Computed values

monoclinic Cd2SeTe(010) slab (Cm), 8.9 Å thick; HISS; calculated E_gap 2.55 eV
orthorhombic dicalcium aluminate (Ca2Al2O5) (Ima2), Zr-for-Al substitution (Zr_Al) (4-fold site), 1 in every 8 substituted; BEEF-vdW; net magnetic moment of the simulation cell (spin only) 0.999 μB; maximum atom-resolved spin moment 0.362 μB
rhombohedral Nb2WTiC4(11-20) slab (R3m), 6.2 Å thick; DFT (PBEsol); γ_surf 3.31 J m⁻²
trigonal Y3Bi2S (P-3m1); r²SCAN-L; electronic DOS in a window of about ±0.2 eV centered on the Fermi energy 0.324 states/eV per atom
La3Ni2Ge2 (Immm), (100) surface, 8.5 Å film; HISS; calculated E_gap 0.00 eV
monoclinic Au3In4 (C2/m), neutral Au vacancy (V_Au) (next to 1 Au and 7 In), 28-atom supercell; HISS; electronic DOS in a window of about ±0.4 eV centered on the Fermi energy 0.331 states/eV per atom
hexagonal CaCdPH (P63mc); DFT (PBEsol); lowest optical-branch frequency at the BZ center (negative for an imaginary mode) 69.13 cm^-1
monoclinic W2S3Te (C2/m); rVV10; cell volume per atom 20.5 Å³/atom
Sc5In4Ga (P4/mmm), (101) surface, 9.4 Å film; r²SCAN+SOC (remark: doubtful: it includes the strain energy of another functional's geometry); γ_surf 1.38 J m⁻²
FePtNi2 (I4/mmm), (100) surface, 5.5 Å film; BEEF-vdW; work function Φ 4.99 eV
trigonal Ga3AlAs4 (P3m1); DFT (PBEsol); cell volume per atom 23.0 Å³/atom
HfTaC2 (R-3m), neutral Hf vacancy, 28-atom cell, from the pure elements; DFT (PBEsol); ΔE_f 6.57 eV